With MACE-MPA-0 (machine-learned potential), we obtain for Ni3Co3P2As4 (Cm, #8) (biaxially strained by +0.8% in the (010) plane) a strain energy of 0.864 meV/atom and an average in-plane stress (tensile positive) of 1.239 GPa. With LDA, we obtain for zinc-blende ZnS (F-43m, #216) (biaxially strained by -2.4% in the (001) plane) a strain energy of 7.187 meV/atom and an average in-plane stress (tensile positive) of -2.633 GPa. With PET-OMat-S+D3(BJ) (machine-learned potential), we obtain for ordered WSe1.5Te0.5 (P3m1, #156) (biaxially strained by +2% in the (0001) plane) a strain energy of 10.41 meV/atom and an average in-plane stress (tensile positive) of 3.857 GPa. Calculations on C54-TiSi2 (uniaxially strained by -1.5% along [100]) with MACE-MPA-0 (machine-learned potential) yield a strain energy of 2.263 meV/atom and a uniaxial stress (tension positive) of -3.533 GPa. With PET-OMAD-S+D3(BJ) (machine-learned potential), we obtain for Al3PAsSb (P3m1) (-1% uniaxial strain along [11-20]) a strain energy of 0.578 meV/atom and a uniaxial stress (tension positive) of -0.803 GPa. With PBE, we obtain for Y2Sc2Al3N7 (yttrium scandium aluminum nitride) (R-3m, #166) (sheared by +1.8% between the [1-100] and [0001] axes) a strain energy of 1.354 meV/atom and a τ of 2.165 GPa. With MACE-MPA-0 (machine-learned potential), we obtain for HfGe2Si3N8 (C2, #5) (biaxially strained by -2% in the (001) plane) a strain energy of 10.08 meV/atom and an average in-plane stress (tensile positive) of -7.577 GPa. Calculations on Sb2Se2Te (R-3m) (+1% biaxial strain in the (0001) plane) with PET-OMAD-S+D3(BJ) (machine-learned potential) yield a strain energy of 1.037 meV/atom and an average in-plane stress (tensile positive) of 0.598 GPa.